First-principles data

[r²SCAN ΔSCF on r²SCAN+rVV10 geometries] TiN(111), with a full layer of NH in the places of the next N, Cl atom (in ClH2Si; bonded to Si; accepting 2 H bonds from N) of the adsorbed product of the step N-H* + SiH2Cl2 → N-SiH2Cl* + HCl, coverage 1.08 per nm² (remark: not checked against measurements; an idealized termination; the product may have lower forms): Cl 2p3/2 BE shift, initial-state part (adsorbate-free surface WF added, reference: Cl bonded to Si in gas-phase SiH₂Cl₂) = -1.68 eV